| formula | case | functional | remark | result |
|---|---|---|---|---|
| the reaction HfCp2Cl* → HfCp2* + Cl* on Si-terminated HfSi(210) (axes b < c < a) | - | r2SCAN+rVV10//rev-vdW-DF2 | this method puts whole depositions too far uphill | reaction energy relative to isolated adsorbed species, without coadsorbate interactions 0.81 eV |
| first transition state in the aqueous cleavage of the Si-Si bond of Si(SiH3)2F-SiH3 (a cluster model of silicon) by water (helped by NH3) | 3 further explicit waters, etchant at 1 mol/L, associative path; at this point: Si-O forms and H transfer | B3LYP-D4/C-PCM | - | r(Si–Si_leaving) 2.351 Å; magnitude of the imaginary wavenumber 739 1/cm; d(Si–O) of the forming bond 2.011 Å; bond angle between the attacking and departing groups 91 deg |